Within r2SCAN+rVV10, orthorhombic NbRb₂I₂Cl₄ (Fmmm) is found to have a maximum sphere-projected spin moment of 0.61 Bohr magnetons. Within DFT (r2SCAN), YMn2GeN (Cmcm) is found to have a maximum sphere-projected spin moment of 2.81 Bohr magnetons and an energy of the most stable non-altermagnetic spin configuration with respect to the most stable altermagnetic one of -185 meV per magnetic atom. Within DFT (r2SCAN), Np2Pd2In (P4/mbm) is found to have a maximum sphere-projected spin moment of 3.67 Bohr magnetons and an energy of the most stable non-altermagnetic spin configuration with respect to the most stable altermagnetic one of -175 meV per magnetic atom. monoclinic MnSb₂S₄ (C2/m) was studied in r2SCAN+rVV10, where its maximum sphere-projected spin moment equals 4.29 Bohr magnetons. tetragonal thallium cobalt bromide Tl₃CoBr₅ (I4/mcm) was studied in r2SCAN+U+rVV10, where its maximum sphere-projected spin moment equals 2.59 Bohr magnetons. monoclinic sodium strontium uranium sulfide Na₂Sr₃US₆ (C2/m) was studied in r2SCAN+rVV10, where its maximum sphere-projected spin moment equals 1.93 Bohr magnetons. orthorhombic gallium chromium selenide GaCrSe₃ (Pnma) was studied in DFT (r2SCAN), where its maximum sphere-projected spin moment equals 2.94 Bohr magnetons, its avg. spin splitting (VBM − 1 eV to VBM) equals 0.017 eV, its average spin splitting in the lowest 1 eV of unoccupied states equals 0.009 eV and its energy of the most stable non-altermagnetic spin configuration with respect to the most stable altermagnetic one equals 1.3 meV per magnetic atom. hexagonal Zr-Ti-Ir compound Zr₃Ti₂Ir₃ (P6₃/mcm) was studied in DFT (r2SCAN), where its maximum sphere-projected spin moment equals 0.24 Bohr magnetons.